Simulation summary

La3Ga5SiO14 (space group P3) was studied in r2SCAN, where its effective mass of conduction electrons within the a–b plane equals 0.46 m_0 and its electron effective mass along [001] equals 0.44 m_0.
Within r2SCAN, K<sub>3</sub>NaMo<sub>2</sub>O<sub>8</sub> (potassium sodium molybdenum oxide) (space group No. 15) is found to have an electron effective mass along a of 3.2 m_0 and an electron effective mass along [010] of 4.2 m_0.
Within r2SCAN+rVV10, La<sub>2</sub>YAuTe<sub>5</sub> (lanthanum yttrium gold telluride) (space group No. 36) is found to have an electron effective mass along a of 0.32 m_0, an electron effective mass along [001] of 0.56 m_0 and an electron effective mass along [010] of 0.75 m_0.
Within r2SCAN+rVV10, KZn2Cl5 (potassium zinc chloride) (space group #11) is found to have an effective electron mass at 9° to the [10−1] direction of 0.43 m_0, an electron effective mass along [010] of 0.45 m_0 and an effective electron mass at 18° to the [101] direction of 0.52 m_0.
HgCdSe<sub>2</sub> (mercury cadmium selenide) (space group No. 8) was studied in r2SCAN+rVV10, where its electron effective mass along [010] equals 0.033 m_0, its m<sub>e</sub>* at 6° from the ab-plane normal equals 0.034 m_0 and its effective mass m<sub>n</sub>* for electrons 6° away from the a axis equals 0.037 m_0.
Sr<sub>3</sub>CaSn<sub>4</sub>O<sub>12</sub> (strontium calcium tin oxide) (space group No. 6) was studied in r2SCAN, where its effective mass of electrons at an angle of 3° to the crystallographic c axis equals 0.35 m_0, its electron effective mass along [010] equals 0.39 m_0 and its electron effective mass m* along a direction tilted 3° from the reciprocal axis a* equals 0.42 m_0.
CuInHfS<sub>3</sub> (copper indium hafnium sulfide) (space group No. 11) was studied in r2SCAN, where its electron effective mass along [010] equals 0.35 m_0, its effective mass m<sub>n</sub>* for electrons 2° away from the a axis equals 2.1 m_0 and its m<sub>e</sub>* at 2° from the ab-plane normal equals 38 m_0.
CaGa<sub>2</sub>As<sub>2</sub> (calcium gallium arsenide) (space group No. 166) was studied in r2SCAN, where its effective mass of conduction electrons within the a–b plane equals 0.25 m_0 and its electron effective mass along [001] equals 0.20 m_0.